## XeF2 adsorbed on the bare (111) facet of Pd, coverage 0.95 per nm², intact
rev-vdW-DF2 results
remark: at best metastable, as a reacted form is lower in r2SCAN+rVV10
shortest bond from adsorbate F to surface Pd: 2.15 Å